r²SCAN predicts that the aluminum phosphide (001)–lanthanum disilicide interface has an interfacial energy of 0.38 J/m^2.

r²SCAN predicts that the InGaP<sub>2</sub>(001)–trichromium silicide interface has an interfacial energy of 1.63 J/m^2.

r²SCAN gives the diamond(001)–scandium monosilicide interface an interfacial energy of 2.03 J/m^2.

r²SCAN gives Zr2Ag on SiGe(001) an interfacial energy of -0.78 J/m^2.

r²SCAN predicts that the aluminum nitride (000-1)–titanium aluminide interface has an interfacial energy of 1.67 J/m^2.